Task: estimate the r²SCAN result for Fe2Ge (P6/mmm).
Answer: heat of formation 0.25 eV atom⁻¹

Task: estimate the r2SCAN+rVV10 result for MnCuSb (F-43m).
Answer: heat of formation -0.12 eV atom⁻¹

Task: estimate the r2SCAN+U result for MnCrSbO6 (P-421m).
Answer: heat of formation -1.93 eV atom⁻¹

Q: What does r2SCAN+D4 give for PSI3 (P21/m)?
A: The heat of formation is -0.07 eV atom⁻¹.

Task: estimate the r2SCAN+rVV10 result for CaSn3I8 (R-3m).
Answer: heat of formation -0.85 eV atom⁻¹

Task: estimate the r2SCAN+rVV10 result for TlAuTe3 (C2/c).
Answer: heat of formation -0.12 eV atom⁻¹

Q: What does r²SCAN give for Cs2LaReO6 (Fm-3m)?
A: The heat of formation is -2.37 eV atom⁻¹.

Q: What does r2SCAN+U give for BaYFe4O7 (P21)?
A: The heat of formation is -2.23 eV atom⁻¹.